GeSb2Se4 (R-3m), (11-20) slab, 7.7 Å thin film by DFT-r2SCAN -> ionization energy 4.94 eV
TaFe2 (Fd-3m), neutral antisite Fe on the Ta sublattice, supercell of 24 atoms, under iron-rich conditions by LAK (remark: doubtful: it includes the strain energy of another functional's geometry) -> formation energy -0.10 eV
CuFeHf2O6 (R3), neutral Hf interstitial, 40-atom cell, from the pure elements by DFT-r2SCAN (remark: doubtful: it includes the strain energy of another functional's geometry) -> formation energy -4.12 eV
CoVP2 (P63/mmc) by DFT-PBE -> volume 12.7 Å³/atom